When an adatom of Bi on free-standing monolayer 2H-WS2 is calculated with rev-vdW-DF2, the most stable charge with Fermi level in mid gap is 0.00 e. When an adatom of I on free-standing monolayer 2H-MoS2 is calculated with r²SCAN+rVV10, the most stable charge with Fermi level in mid gap is 0.00 e. We ran r²SCAN+rVV10 on the W vacancy in free-standing monolayer 2H-WSe2 under 4% biaxial tensile strain and found that its most stable charge with Fermi level in mid gap is 0.00 e.